Simulation summary

Formula	Space group	Theory	Result
BeTh2Si	Amm2, #38	r²SCAN	volume 23 Å³ per atom
NdMn2Ge2	I4/mmm	r²SCAN	shear modulus 56 GPa; Young's modulus 136 GPa